crystal	method	Hirshfeld charge of Ru in the first product [e]	new C–O bond length in the second product [Å]	Mayer bond order of the new C-O bond in the second product	Hirshfeld charge at the C center of the second product [e]
homogeneous gas reaction of RuOF4 with CO yielding RuF4 and CO2 by transfer of an oxygen atom	ωB97X-D3(BJ)	0.99	1.16	2.11	0.35